Simulation summary

## Ag₂SiS₃ (P2₁/c, No. 14)
r²SCAN results
formation enthalpy: -0.49 eV/atom

## Cu₄Cd₂SiGeSe₄Te₄ (P1, No. 1)
r²SCAN results
formation enthalpy: -0.33 eV/atom

## BaRuIrGe₂ (I-4m2, No. 119)
PET-OMat-S (machine-learned potential) results
formation enthalpy: -0.52 eV/atom

## Zr₁₀MoW (P-1, No. 2)
HSE results
formation enthalpy: 0.08 eV/atom

## InAu2Sb (R-3m)
vdW-DF3-opt2 results
remark: doubtful: it includes the strain energy of another functional's geometry
formation enthalpy: -0.08 eV/atom

## Hf2Nb3C2N3 (C2/m)
r²SCAN results
formation enthalpy: -1.24 eV/atom

## V₈Co (I4/mmm, No. 139)
HSE results
remark: doubtful: it includes the strain energy of another functional's geometry
formation enthalpy: -0.03 eV/atom

## Co3IrAl2Ga2 (Pmmm)
GGA-PBEsol results
formation enthalpy: -0.50 eV/atom

## Sc₂AsPO₆ (R3m, No. 160)
LDA results
formation enthalpy: -2.76 eV/atom

## Sr₄LiHgPd₈Sb₆ (I-42m, No. 121)
r²SCAN results
formation enthalpy: -0.83 eV/atom

## MgLaNi₂Ga₂ (P-3m1, No. 164)
r²SCAN results
formation enthalpy: -0.49 eV/atom

## Cu7Al3 (C2/m)
rMS-RPBEl results
remark: doubtful: it includes the strain energy of another functional's geometry
formation enthalpy: -0.22 eV/atom

## Sc₂InN₃ (Cmcm, No. 63)
LDA results
remark: doubtful: it includes the strain energy of another functional's geometry
formation enthalpy: -1.56 eV/atom

## Au2AgCuIn (R3m)
PET-MAD-S 1.6 (machine-learned potential) results
formation enthalpy: 0.07 eV/atom

## Cd₄SSeTe₂ (Amm2, No. 38)
SevenNet-l3i5 (machine-learned potential) results
formation enthalpy: -0.53 eV/atom

## TiSi₂C₃ (P3m1, No. 156)
LDA results
remark: doubtful: it includes the strain energy of another functional's geometry
formation enthalpy: -0.12 eV/atom

## Ta5Ru (C2/m)
LDA results
remark: doubtful: it includes the strain energy of another functional's geometry
formation enthalpy: -0.18 eV/atom

## Au₂BrI (P4₂cm, No. 101), sheet, 1 layer
optB88-vdW results
formation enthalpy: -0.11 eV/atom

## Gd₂CuPtAl₈Ge₄ (C2/m, No. 12)
MACE-MPA-0 (machine-learned potential) results
formation enthalpy: -0.50 eV/atom

## La₈GeSe₄S₃ (R-3m, No. 166)
r²SCAN results
formation enthalpy: -2.21 eV/atom

## Mo₆Ag (Fmmm, No. 69)
AM05 results
remark: doubtful: it includes the strain energy of another functional's geometry
formation enthalpy: 0.14 eV/atom

## SrPd₂P₄ (I4/mmm, No. 139)
r²SCAN results
formation enthalpy: -0.71 eV/atom

## Y2AuCuSi2 (P-6m2)
SOGGA results
remark: doubtful: it includes the strain energy of another functional's geometry
formation enthalpy: -0.80 eV/atom

## LaY₆LuSi₈ (Cm, No. 8)
rev-vdW-DF2 results
remark: doubtful: it includes the strain energy of another functional's geometry
formation enthalpy: -0.81 eV/atom